Calculated properties

BuSH adsorbed on amorphous SiO2 with 4.1 OH per nm² (molecularly adsorbed at 0.69 per nm²) was studied in r²SCAN+rVV10 (remark: one small patch, and a learned potential made the glass; the surface is metastable, as it has a lower form), where its shortest hydrogen bond (O-H···S, from the surface's H to the acceptor) equals 2.18 Å.